bare W(110) surface, HfCl4 adsorbed on a full inhibitor layer of 1-hexene (bound by BuCHCH2 → C6H11* + ½ H2; 3.4 per nm²), less one molecule per cell,, supercell area of 1.48 nm² by r²SCAN+rVV10 (remark: it binds more strongly between the inhibitors) → shortest Hf–C distance between the molecule and an inhibitor (Hf in the molecule, C in the inhibitor) 3.52 Å, height of the precursor Hf atom above the topmost heavy atom of the undisturbed layer 0.0 Å, Bader charge of the adsorbate -0.05 e